When a-InGaZnO$_{4}$ with interstitial O (site where the defect of charge 0 relaxes into a peroxide species, one O with Ga and In neighbors at 1.84 and 2.18 Å, its partner with Zn neighbors at 1.98 and 2.02 Å) is calculated with HISS (remark: a learned potential made the glass; not checked against measurements, and a related check on crystals missed; a single hole may be bound too weakly; one site in one model), the transition level below conduction band (0/-1) is 0.91 eV, the transition level below conduction band (-1/-2) is 1.78 eV, the transition level above valence band (0/-1) is 2.65 eV and the transition level above valence band (-1/-2) is 1.77 eV.